DFT results

compound & space group & method & remark & maximum zone-center phonon frequency (no LO-TO splitting) [1/cm] \\
\hline
Zr4TiAg & P4/mmm & PET-OMat-S (machine-learned potential) & without LO-TO splitting & 208 \\
Al2PSbO8 & Cmmm & r2SCAN+D3(BJ) & without LO-TO splitting & 908 \\
Ga2Al3As5 & I-4m2 & PET-OMat-S+D3(BJ) (machine-learned potential) & without LO-TO splitting & 393 \\
TiV2Ir & P42/mmc & PET-OMat-S (machine-learned potential) & without LO-TO splitting & 369 \\
In$_2$Ga$_2$N$_3$As & No. 25 & GGA-PBEsol & without LO-TO splitting & 543 \\
FrAlTe$_2$ & No. 194 & GGA-PBEsol & without LO-TO splitting & 300 \\
Nb$_2$Mo$_3$ & No. 139 & GGA-PBEsol & without LO-TO splitting & 257 \\
In5AlP6 & P3m1 & GGA-PBEsol & without LO-TO splitting & 427 \\